First-principles data

* Al1 B1 Ba1 O4 (space group Pccn), temperature: 300: Boltzmann equation in PET-MAD, on a structure that the potential relaxed and DFT didn't coherence (tunnelling) conductivity normalised to total κ_L at 300 K (BTE, MLIP force constants) 14 %, fractional four-phonon scattering rate Γ_4/Γ_tot of heat-carrying phonons at 300 K from the Boltzmann transport equation (BTE) using an ML interatomic potential 12 %, MLIP-BTE mean free path Λ_50 at 50% thermal conductivity accumulation at 300 K 8.4 nm
* NaBaBi (space group P-62m), temperature: 300: Boltzmann equation in PET-MAD, on a structure that the potential relaxed and DFT didn't coherence (tunnelling) conductivity normalised to total κ_L at 300 K (BTE, MLIP force constants) 5 %, fractional four-phonon scattering rate Γ_4/Γ_tot of heat-carrying phonons at 300 K from the Boltzmann transport equation (BTE) using an ML interatomic potential 15 %, MLIP-BTE mean free path Λ_50 at 50% thermal conductivity accumulation at 300 K 19.5 nm
* Cs2NiP2 (space group Cmcm), temperature: 300: Boltzmann equation in PET-MAD, on a structure that the potential relaxed and DFT didn't coherence (tunnelling) conductivity normalised to total κ_L at 300 K (BTE, MLIP force constants) 9 %, fractional four-phonon scattering rate Γ_4/Γ_tot of heat-carrying phonons at 300 K from the Boltzmann transport equation (BTE) using an ML interatomic potential 12 %, MLIP-BTE mean free path Λ_50 at 50% thermal conductivity accumulation at 300 K 8.5 nm
* Ba3Co(CN)3 (space group P63/m), temperature: 300: Boltzmann equation in PET-MAD, on a structure that the potential relaxed and DFT didn't coherence (tunnelling) conductivity normalised to total κ_L at 300 K (BTE, MLIP force constants) 8 %, fractional four-phonon scattering rate Γ_4/Γ_tot of heat-carrying phonons at 300 K from the Boltzmann transport equation (BTE) using an ML interatomic potential 18 %, MLIP-BTE mean free path Λ_50 at 50% thermal conductivity accumulation at 300 K 22.2 nm
* chalcopyrite AgGaS2 (space group I-42d), temperature: 300: Boltzmann equation in PET-OMAD, on a structure that the potential relaxed and DFT didn't coherence (tunnelling) conductivity normalised to total κ_L at 300 K (BTE, MLIP force constants) 8 %, fractional four-phonon scattering rate Γ_4/Γ_tot of heat-carrying phonons at 300 K from the Boltzmann transport equation (BTE) using an ML interatomic potential 32 %, MLIP-BTE mean free path Λ_50 at 50% thermal conductivity accumulation at 300 K 25.2 nm
* Ag1 C2 O6 Rh1 (space group R-3), temperature: 300: Boltzmann equation in PET-MAD, on a structure that the potential relaxed and DFT didn't coherence (tunnelling) conductivity normalised to total κ_L at 300 K (BTE, MLIP force constants) 6 %, fractional four-phonon scattering rate Γ_4/Γ_tot of heat-carrying phonons at 300 K from the Boltzmann transport equation (BTE) using an ML interatomic potential 15 %, MLIP-BTE mean free path Λ_50 at 50% thermal conductivity accumulation at 300 K 12.5 nm
* Al1 Na1 P2 Si1 (space group P3m1), temperature: 300: Boltzmann equation in PET-MAD, on a structure that the potential relaxed and DFT didn't coherence (tunnelling) conductivity normalised to total κ_L at 300 K (BTE, MLIP force constants) 1 %, fractional four-phonon scattering rate Γ_4/Γ_tot of heat-carrying phonons at 300 K from the Boltzmann transport equation (BTE) using an ML interatomic potential 14 %, MLIP-BTE mean free path Λ_50 at 50% thermal conductivity accumulation at 300 K 15.3 nm
* Ag1 La1 Te2 (space group P212121), temperature: 300: Boltzmann equation in PET-MAD, on a structure that the potential relaxed and DFT didn't coherence (tunnelling) conductivity normalised to total κ_L at 300 K (BTE, MLIP force constants) 22 %, fractional four-phonon scattering rate Γ_4/Γ_tot of heat-carrying phonons at 300 K from the Boltzmann transport equation (BTE) using an ML interatomic potential 10 %, MLIP-BTE mean free path Λ_50 at 50% thermal conductivity accumulation at 300 K 22.5 nm
* K1 La1 Se3 (space group Pmmn), temperature: 300: Boltzmann equation in PET-MAD, on a structure that the potential relaxed and DFT didn't coherence (tunnelling) conductivity normalised to total κ_L at 300 K (BTE, MLIP force constants) 18 %, fractional four-phonon scattering rate Γ_4/Γ_tot of heat-carrying phonons at 300 K from the Boltzmann transport equation (BTE) using an ML interatomic potential 12 %, MLIP-BTE mean free path Λ_50 at 50% thermal conductivity accumulation at 300 K 11.9 nm
* BaHf(BO3)2 (space group R-3), temperature: 300: Boltzmann equation in PET-OMat, on a structure that the potential relaxed and DFT didn't coherence (tunnelling) conductivity normalised to total κ_L at 300 K (BTE, MLIP force constants) 14 %, fractional four-phonon scattering rate Γ_4/Γ_tot of heat-carrying phonons at 300 K from the Boltzmann transport equation (BTE) using an ML interatomic potential 21 %, MLIP-BTE mean free path Λ_50 at 50% thermal conductivity accumulation at 300 K 5.4 nm
* lanthanum sulfobromide (space group P21/c), temperature: 300: Boltzmann equation in PET-MAD, on a structure that the potential relaxed and DFT didn't coherence (tunnelling) conductivity normalised to total κ_L at 300 K (BTE, MLIP force constants) 10 %, fractional four-phonon scattering rate Γ_4/Γ_tot of heat-carrying phonons at 300 K from the Boltzmann transport equation (BTE) using an ML interatomic potential 8 %, MLIP-BTE mean free path Λ_50 at 50% thermal conductivity accumulation at 300 K 6.3 nm
* arsenopyrite-type RuSbTe, temperature: 300: Boltzmann equation in PET-OMat, on a structure that the potential relaxed and DFT didn't coherence (tunnelling) conductivity normalised to total κ_L at 300 K (BTE, MLIP force constants) 1 %, fractional four-phonon scattering rate Γ_4/Γ_tot of heat-carrying phonons at 300 K from the Boltzmann transport equation (BTE) using an ML interatomic potential 3 %, MLIP-BTE mean free path Λ_50 at 50% thermal conductivity accumulation at 300 K 85.2 nm